Task: estimate the PET-MAD (a learned potential) result for O2 on the oxygen-precovered (110) surface of niobium (1/4 monolayer O).
Answer: O2 dissociation barrier 0.00 eV and O2 dissociative adsorption energy -11.4 eV

Task: estimate the the mean of r2SCAN and BEEF-vdW result for O2 on a monolayer of Pt on Re(0001) at -2% strain, bare.
Answer: O2 dissociation barrier 0.27 eV, O2 dissociative adsorption energy -1.14 eV and work function before O2 arrives 5.27 eV

Q: What does BEEF-vdW (Quantum ESPRESSO) give for O2 on Os(0001), with oxygen at 3/4 ML?
A: The O2 dissociation barrier is 0.67 eV and the O2 dissociative adsorption energy is -2.33 eV.

Task: estimate the the mean of r2SCAN and BEEF-vdW result for O2 on the oxygen-precovered (111) surface of iridium (1/4 monolayer O).
Answer: O2 dissociation barrier 0.00 eV, O2 dissociative adsorption energy -2.33 eV and work function before O2 arrives 5.84 eV

Q: What does the mean of r2SCAN and BEEF-vdW give for O2 on a Re monolayer on Os(0001) under -4.2% strain with 3/4 ML of preadsorbed O?
A: The O2 dissociation barrier is 0.47 eV, the O2 dissociative adsorption energy is -5.08 eV and the work function before O2 arrives is 6.53 eV.

Q: What does the mean of r2SCAN and BEEF-vdW give for O2 on adsorbate-free Zr(0001)?
A: The O2 dissociation barrier is 0.00 eV, the O2 dissociative adsorption energy is -12.0 eV and the work function before O2 arrives is 4.28 eV.

Q: What does PET-MAD (a learned potential, free layers: 2, layers: 4) give for O2 on 1 ML Au/Nb(110) (clean surface, +8% strain)?
A: The O2 dissociation barrier is 0.00 eV and the O2 dissociative adsorption energy is -7.56 eV.

Task: estimate the the mean of r2SCAN and BEEF-vdW result for O2 on Re(0001) at -4% strain, with oxygen at 3/4 ML.
Answer: O2 dissociation barrier 0.48 eV, O2 dissociative adsorption energy -5.48 eV and work function before O2 arrives 6.63 eV

Task: estimate the r2SCAN (VASP, free layers: 2, k points: 12, layers: 4) result for O2 on adsorbate-free Rh(111).
Answer: O2 dissociation barrier 0.00 eV, O2 dissociative adsorption energy -4.18 eV and work function before O2 arrives 5.13 eV

Task: estimate the BEEF-vdW (VASP) result for O2 on a monolayer of Rh on Ir(111) at -4.5% strain, with oxygen at 1/2 ML.
Answer: O2 dissociation barrier 0.77 eV, O2 dissociative adsorption energy -0.229 eV and work function before O2 arrives 6.66 eV

Q: What does PET-MAD (a learned potential) give for O2 on the oxygen-precovered (0001) surface of ruthenium (3/4 monolayer O)?
A: The O2 dissociation barrier is 0.00 eV and the O2 dissociative adsorption energy is -4.52 eV.

Task: estimate the HSE06 (VASP) result for O2 on adsorbate-free Co(0001).
Answer: O2 dissociation barrier 0.15 eV, O2 dissociative adsorption energy -4.73 eV and work function before O2 arrives 4.84 eV

Task: estimate the PET-MAD (a learned potential) result for O2 on W(110) subjected to -4.8% strain in the presence of 3/4 ML of O adatoms.
Answer: O2 dissociation barrier 0.00 eV and O2 dissociative adsorption energy -8.37 eV

Task: estimate the r2SCAN (VASP) result for O2 on an Os monolayer on Rh(111) with 3/4 ML of preadsorbed O.
Answer: O2 dissociation barrier 0.59 eV, O2 dissociative adsorption energy -2.73 eV and work function before O2 arrives 5.98 eV

Q: What does BEEF-vdW (Quantum ESPRESSO) give for O2 on the clean (111) face of gold at an applied strain of +2%?
A: The O2 dissociation barrier is 1.2 eV, the O2 dissociative adsorption energy is -0.364 eV and the work function before O2 arrives is 5.45 eV.